DFT results

At the PBE+D3(BJ) level, WSeTe in P-6m2 (+2% biaxial strain in the (0001) plane) (remark: doubtful) shows a harmonic mean of the directional hole effective masses of 0.837 mₑ.
At the PBE+D3(BJ) level, ordered In0.5Ga0.5Se in P-6m2 shows a volume of 27 Å³/atom.
At the PBEsol0 level, Al2LuLaO6 in I-42m (+1% biaxial strain in the (001) plane) shows a calculated minimum direct band gap of 6.122 eV.
According to rev-vdW-DF2, MoS2 in P-3m1 (on the lattice of MoSe2) has an electronic density of states near the Fermi level (within about 0.2 eV) of 0.435 states/eV per atom.